DFT results

LDA predicts that NaMgP (sodium magnesium phosphide) (P63mc) has a lattice constant a of 4.245 Å, a lattice constant c of 9.028 Å, a density of 1.845 g/cm³, a mean distance to the nearest neighbour of 2.610 Å, a shortest distance from Mg to its first shell of neighbours of 2.481 Å and a longest distance from Mg to its first shell of neighbours of 2.481 Å.
PBEsol gives CdMg2AsP (Pmm2) (-3.6% axial strain in the [010] direction) a lattice constant a of 3.856 Å, a lattice constant b of 3.717 Å, a lattice constant c of 20.91 Å, a density of 4.436 g/cm³, a mean distance to the nearest neighbour of 2.643 Å and a shortest distance from As to its first shell of neighbours of 2.675 Å.
In the lab, unstrained GaP (cubic, F-43m) shows a density of 4.1 g/cm³ (293 K). PBE gives GaP (R-3m) (-0.8% biaxial strain in the (10-10) plane) a lattice constant a of 3.886 Å, a lattice constant c of 19.14 Å, a density of 4.031 g/cm³, a mean distance to the nearest neighbour of 2.300 Å, a shortest distance from Ga to its first shell of neighbours of 2.392 Å and a longest distance from Ga to its first shell of neighbours of 2.468 Å.
PBE predicts that HfSnO4 (hafnium tin oxide) (Cmmm) (-0.5% axial strain in the [001] direction) has a lattice constant a of 6.860 Å, a lattice constant b of 6.907 Å, a lattice constant c of 3.206 Å, a density of 7.896 g/cm³, a mean distance to the nearest neighbour of 2.089 Å and a shortest distance from Hf to its first shell of neighbours of 2.083 Å.
PBE gives GeBiGaSe4 (I-4m2) (at 3 GPa) a lattice constant a of 5.621 Å, a lattice constant c of 10.68 Å, a density of 6.570 g/cm³, a mean distance to the nearest neighbour of 2.700 Å, a shortest distance from Ga to its first shell of neighbours of 2.557 Å and a longest distance from Ga to its first shell of neighbours of 2.817 Å.
r2SCAN gives Cs2LiLuCl6 (cesium lithium lutetium chloride) (R-3m) a lattice constant a of 7.391 Å, a lattice constant c of 36.54 Å, a density of 3.806 g/cm³ and a mean distance to the nearest neighbour of 2.770 Å.
PBEsol predicts that GaAlNP (P3m1) (+1.2% uniaxial strain along [11-20]) has a lattice constant a of 3.499 Å, a lattice constant c of 5.806 Å, a density of 3.791 g/cm³, a mean distance to the nearest neighbour of 2.033 Å, a shortest distance from Ga to its first shell of neighbours of 2.087 Å and a longest distance from Ga to its first shell of neighbours of 2.339 Å.
PBEsol gives Li2NbBiO6 (lithium niobium bismuth oxide) (R3) (biaxially strained by +3.6% in the (0001) plane) a lattice constant a of 5.533 Å, a lattice constant c of 28.84 Å, a density of 5.366 g/cm³, a mean distance to the nearest neighbour of 1.993 Å, a shortest distance from Nb to its first shell of neighbours of 1.853 Å and a longest distance from Nb to its first shell of neighbours of 1.888 Å.
PBEsol gives NiPt7Ge3Si5 (Pm) (biaxially strained by -1.2% in the (001) plane) a lattice constant a of 5.498 Å, a lattice constant b of 3.559 Å, a lattice constant c of 12.17 Å, a density of 12.43 g/cm³, a mean distance to the nearest neighbour of 2.408 Å and a shortest distance from Pt to its first shell of neighbours of 2.391 Å.
PBE predicts that MgSnN2 (R3m) (+1% uniaxial strain along [0001]) has a lattice constant a of 3.433 Å, a lattice constant c of 17.14 Å, a density of 4.870 g/cm³, a mean distance to the nearest neighbour of 2.069 Å, a shortest distance from Sn to its first shell of neighbours of 2.014 Å and a longest distance from Sn to its first shell of neighbours of 2.163 Å.
PBE gives Pb3ZrTi2O9 (P4/mmm) a lattice constant a of 4.062 Å, a lattice constant c of 12.06 Å, a density of 7.950 g/cm³ and a mean distance to the nearest neighbour of 2.149 Å.
r2SCAN gives Cd3Zn2S3Se2 (Cm) (+1.5% uniaxial strain along [001]) a lattice constant a of 13.44 Å, a lattice constant b of 4.055 Å, a lattice constant c of 10.21 Å, a density of 4.936 g/cm³, a mean distance to the nearest neighbour of 2.452 Å and a shortest distance from Se to its first shell of neighbours of 2.466 Å.